Simulation summary

r²SCAN+rVV10 predicts that Os2Pt2H [P-3m1] has a heat of formation of 0.07 eV atom⁻¹.
r²SCAN gives Tm3Lu3AuBi2 [P-62m] a heat of formation of -0.67 eV atom⁻¹.
r²SCAN gives Rb3InTeI4 [R3m] a heat of formation of -1.23 eV atom⁻¹.
Experimentally, Bi2Te3 (R-3m) has a formation enthalpy of -77.4 kJ/mol, or -0.16 eV/atom (298 K). GGA-PBE gives bismuth telluride [P-3m1] a heat of formation of -0.24 eV atom⁻¹.